Computed values

[r2SCAN meta-GGA] Ca₃SrS₄ (Cmmm, #65) (remark: doubtful): electron band mass = 0.42 m₀
[HSE06 hybrid DFT] Sn₃Ag₆Au₂Cu (C2/m, #12): calculated band gap = 0.0 eV
[PBEsol+U] Zn₄STe₃ (P3m1, #156): volume = 25 Å^3/atom
[M05] rock-salt SrO (Fm-3m), -2.4% uniaxial strain along [111]: calculated smallest direct gap = 6.123 eV; vs experimental value: unstrained SrO (NaCl type, Fm-3m): smallest direct gap = 5.79 eV (single crystal, 2 K, direct gap at X point)